Calculated properties

[HSE06] barium titanium oxide BaTi6O13 in P-1, No. 2: calculated band gap = 4.31 eV